Calculated properties

RbCu2Si (Cmmm) by r2SCAN+rVV10 → formation energy per atom 0.0 eV per atom
Sr2PtAg (Amm2) by PBE → formation energy per atom -0.6 eV per atom
K2PtS2 (Immm) by r²SCAN → formation energy per atom -1.1 eV per atom
Y2Be2SiO7 (P21) by r²SCAN → formation energy per atom -3.4 eV per atom
TlSbO2 (Cc) by r²SCAN → formation energy per atom -1.1 eV per atom
CaO by r2SCAN+rVV10 → formation energy per atom -3.3 eV per atom [measured: formation enthalpy = -634.92 kJ/mol (lime, 298.15 K)]
BiCuW2O8 (P-1) by r2SCAN+rVV10 → formation energy per atom -1.9 eV per atom
TiNbSi3Sb (Cmcm) by r²SCAN → formation energy per atom -0.5 eV per atom
CaScPt (I4/mmm) by r²SCAN → formation energy per atom -0.9 eV per atom
RbYO2 (P63/mmc) by r²SCAN → formation energy per atom -3.0 eV per atom
ZrNiH (Cmcm) by r²SCAN → formation energy per atom -0.5 eV per atom
h-BN (P63/mmc) by r2SCAN+rVV10 → formation energy per atom -1.4 eV per atom [measured: formation enthalpy = -254.4 kJ/mol (hexagonal, 298 K)]
InAlS2 (C2/c) by r2SCAN+rVV10 → formation energy per atom -0.9 eV per atom
MnAu4 (I4/m) by r²SCAN → formation energy per atom -0.2 eV per atom
MgRhSb (F-43m) by r²SCAN → formation energy per atom -0.6 eV per atom
K2Ag2GeS4 (Fddd) by r²SCAN → formation energy per atom -0.8 eV per atom